Computed values

crystal; space group; case; functional; remark; result
monoclinic ZrO₂; -; H–Y complex (Hᵢ–Y_Zr), ground-state configuration in each charge state; HSE06; "the pair may not be bound; not checked against measurements"; "formation energy relative to the unstrained crystal at -1.5% hydrostatic volume strain, charge -2, Fermi energy at the valence band edge 243 meV; formation energy relative to the unstrained crystal at +1.5% hydrostatic volume strain, charge -2, Fermi energy at the valence band edge -195 meV; ΔE_form (-2% biaxial strain, (001) plane, q = -2, EF at VBM) 447 meV; ΔE_form (+2% biaxial strain, (001) plane, q = -2, EF at VBM) -370 meV; change in defect formation energy at -1% strain under uniaxial stress along [100], charge state -2, Fermi level at the VBM 157 meV; change in defect formation energy at +1% strain under uniaxial stress along [100], charge state -2, Fermi level at the VBM -149 meV"
wurtzite GaN; P6₃mc; vacancy–B complex (VGa–BGa), ground-state configuration in each charge state; HSE06; "the spin is unsure; it may have changed its form; not checked against measurements"; "formation energy relative to the unstrained crystal at -1.5% hydrostatic volume strain, defect charge 0 -203 meV; change in defect formation energy at -2% biaxial strain in the (001) plane for charge state 0 -422 meV; ΔE_form (-1% strain, uniaxial stress ∥ [100], q = 0, most stable orientation) -98 meV"
4H-SiC; -; complex formed by a substitutional vanadium impurity at the Si site and a substitutional P impurity at the Si site, ground-state configuration in each charge state; HSE06; not checked against measurements; "formation energy relative to the unstrained crystal at -1.5% hydrostatic volume strain, defect charge 0 71 meV; formation energy relative to the unstrained crystal at +1.5% hydrostatic volume strain, defect charge 0 -70 meV; change in defect formation energy at -2% biaxial strain in the (001) plane for charge state 0 230 meV; change in defect formation energy at +2% biaxial strain in the (001) plane for charge state 0 -256 meV; ΔE_form (-1% strain, uniaxial stress ∥ [100], q = 0, most stable orientation) 34 meV; ΔE_form (+1% strain, uniaxial stress ∥ [100], q = 0, most stable orientation) -68 meV"
α-Al2O3; R-3c; interstitial Au, in its lowest form at each charge; HSE06; not checked against measurements; "formation energy relative to the unstrained crystal at -1.5% hydrostatic volume strain, charge +1, Fermi energy at the valence band edge 588 meV; formation energy relative to the unstrained crystal at +1.5% hydrostatic volume strain, charge +1, Fermi energy at the valence band edge -575 meV; ΔE_form (-2% biaxial strain, (001) plane, q = +1, EF at VBM) 1034 meV; ΔE_form (+2% biaxial strain, (001) plane, q = +1, EF at VBM) -719 meV; ΔE_form (-1% strain, uniaxial stress ∥ [100], q = +1, EF at VBM, most stable orientation) 158 meV; ΔE_form (+1% strain, uniaxial stress ∥ [100], q = +1, EF at VBM, most stable orientation) -163 meV"
2H-AlN; -; Ca–B complex (CaAl–BAl), ground-state configuration in each charge state; HSE06; not checked against measurements; "formation energy relative to the unstrained crystal at -1.5% hydrostatic volume strain, charge +1, Fermi energy at the valence band edge 164 meV; formation energy relative to the unstrained crystal at +1.5% hydrostatic volume strain, charge +1, Fermi energy at the valence band edge -166 meV; ΔE_form (-2% biaxial strain, (001) plane, q = +1, EF at VBM) 211 meV; ΔE_form (+2% biaxial strain, (001) plane, q = +1, EF at VBM) -302 meV; ΔE_form (-1% strain, uniaxial stress ∥ [100], q = +1, EF at VBM, most stable orientation) -50 meV; ΔE_form (+1% strain, uniaxial stress ∥ [100], q = +1, EF at VBM, most stable orientation) -96 meV"
diamond cubic Si; Fd-3m; Zn on Si's site next to interstitial Ni, in its lowest form at each charge; HSE06; the spin is unsure; "formation energy relative to the unstrained crystal at -1.5% hydrostatic volume strain, defect charge 0 54 meV; formation energy relative to the unstrained crystal at +1.5% hydrostatic volume strain, defect charge 0 -56 meV; strain-induced change in formation energy of the defect in charge state 0, most favourable orientation, (001) biaxial strain of -2% 70 meV; strain-induced change in formation energy of the defect in charge state 0, most favourable orientation, (001) biaxial strain of +2% -113 meV; ΔE_form (-1% strain, uniaxial stress ∥ [110], q = 0, most stable orientation) -15 meV; ΔE_form (+1% strain, uniaxial stress ∥ [110], q = 0, most stable orientation) -56 meV"
diamond-cubic Ge; Fd-3m; F–vacancy complex (Fᵢ–V_Ge), ground-state configuration in each charge state; HSE06; -; "formation energy relative to the unstrained crystal at -1.5% hydrostatic volume strain, defect charge 0 -34 meV; formation energy relative to the unstrained crystal at +1.5% hydrostatic volume strain, defect charge 0 18 meV; strain-induced change in formation energy of the defect in charge state 0, most favourable orientation, (001) biaxial strain of -2% -303 meV; strain-induced change in formation energy of the defect in charge state 0, most favourable orientation, (001) biaxial strain of +2% -92 meV; ΔE_form (-1% strain, uniaxial stress ∥ [110], q = 0, most stable orientation) -155 meV; ΔE_form (+1% strain, uniaxial stress ∥ [110], q = 0, most stable orientation) -42 meV"
alpha-quartz SiO₂; -; H–Zr complex (Hᵢ–Zr_Si), ground-state configuration in each charge state; HSE06; not checked against measurements; "formation energy relative to the unstrained crystal at -1.5% hydrostatic volume strain, charge +1, Fermi energy at the valence band edge 60 meV; formation energy relative to the unstrained crystal at +1.5% hydrostatic volume strain, charge +1, Fermi energy at the valence band edge -55 meV; ΔE_form (-2% biaxial strain, (001) plane, q = +1, EF at VBM) 137 meV; ΔE_form (+2% biaxial strain, (001) plane, q = +1, EF at VBM) -128 meV; ΔE_form (-1% strain, uniaxial stress ∥ [100], q = +1, EF at VBM, most stable orientation) -18 meV; ΔE_form (+1% strain, uniaxial stress ∥ [100], q = +1, EF at VBM, most stable orientation) -61 meV"
bixbyite In2O3; Ia-3; Ga on In's site next to Si on In's site, in its lowest form at each charge; HSE06; not checked against measurements; "formation energy relative to the unstrained crystal at -1.5% hydrostatic volume strain, charge +1, Fermi energy at the valence band edge -278 meV; formation energy relative to the unstrained crystal at +1.5% hydrostatic volume strain, charge +1, Fermi energy at the valence band edge 258 meV; ΔEf at -2% biaxial strain in the (001) plane, lowest-energy defect orientation, q = +1, EF = E_VBM -468 meV; ΔEf at +2% biaxial strain in the (001) plane, lowest-energy defect orientation, q = +1, EF = E_VBM 199 meV; ΔE_form (-1% strain, uniaxial stress ∥ [110], q = +1, EF at VBM, most stable orientation) -106 meV; ΔE_form (+1% strain, uniaxial stress ∥ [110], q = +1, EF at VBM, most stable orientation) -35 meV"
zinc-blende GaAs; F-43m; substitutional Hf impurity at the Ga site (HfGa), ground-state configuration in each charge state; HSE06; -; "formation energy relative to the unstrained crystal at -1.5% hydrostatic volume strain, charge +1, Fermi energy at the valence band edge 93 meV; formation energy relative to the unstrained crystal at +1.5% hydrostatic volume strain, charge +1, Fermi energy at the valence band edge -88 meV; ΔEf at -2% biaxial strain in the (001) plane, lowest-energy defect orientation, q = +1, EF = E_VBM 210 meV; ΔEf at +2% biaxial strain in the (001) plane, lowest-energy defect orientation, q = +1, EF = E_VBM -7 meV; ΔE_form (-1% strain, uniaxial stress ∥ [110], q = +1, EF at VBM, most stable orientation) 91 meV; ΔE_form (+1% strain, uniaxial stress ∥ [110], q = +1, EF at VBM, most stable orientation) -2 meV"
argutite (GeO₂); -; N–N complex (NO–NO), ground-state configuration in each charge state; HSE06; not checked against measurements; "formation energy relative to the unstrained crystal at -1.5% hydrostatic volume strain, charge +2, Fermi energy at the valence band edge 276 meV; formation energy relative to the unstrained crystal at +1.5% hydrostatic volume strain, charge +2, Fermi energy at the valence band edge -283 meV; ΔE_form (-2% biaxial strain, (001) plane, q = +2, EF at VBM) 471 meV; ΔE_form (+2% biaxial strain, (001) plane, q = +2, EF at VBM) -543 meV; ΔE_form (-1% strain, uniaxial stress ∥ [100], q = +2, EF at VBM, most stable orientation) 32 meV; ΔE_form (+1% strain, uniaxial stress ∥ [100], q = +2, EF at VBM, most stable orientation) -106 meV"
BN; F-43m; substitutional Mg impurity at the B site (MgB), ground-state configuration in each charge state; HSE06; not checked against measurements; "formation energy relative to the unstrained crystal at -1.5% hydrostatic volume strain, charge -1, Fermi energy at the valence band edge 388 meV; formation energy relative to the unstrained crystal at +1.5% hydrostatic volume strain, charge -1, Fermi energy at the valence band edge -381 meV; ΔEf at -2% biaxial strain in the (001) plane, lowest-energy defect orientation, q = -1, EF = E_VBM 683 meV; ΔEf at +2% biaxial strain in the (001) plane, lowest-energy defect orientation, q = -1, EF = E_VBM -991 meV; ΔE_form (-1% strain, uniaxial stress ∥ [110], q = -1, EF at VBM, most stable orientation) 145 meV; ΔE_form (+1% strain, uniaxial stress ∥ [110], q = -1, EF at VBM, most stable orientation) -252 meV"